When rhombohedral Zr-Co-Al compound Zr$_2$CoAl$_3$ [R$\bar{3}$m] is calculated with r2SCAN, the shear modulus G is 96 GPa and the Young's modulus (Y) is 229 GPa.
We ran HSE06 on rhombohedral Th$_2$SiTe$_2$ [R$\bar{3}$m] and found that its theoretical minimum direct band gap is 0.41 eV.